DFT results

Calculations on HgAg2SiTe4 in I-42m, #121 with PET-OMAD-S (machine-learned potential) yield an E_form of -0.05 eV/atom.
Calculations on WNbSi4 in C2/m, #12 with rev-vdW-DF2 yield a computed VBM–CBM gap of 0.00 eV.
Calculations on V2O5 in I4/mmm, #139 with PBE yield an electronic density of states near the Fermi level (within about 0.2 eV) of 0.289 states/eV per atom.
With GFN1-xTB (tight binding), we obtain for CoRu7 in Amm2, #38 (-0.5% uniaxial strain along [001]) an atomic volume of 13.5 A^3/atom.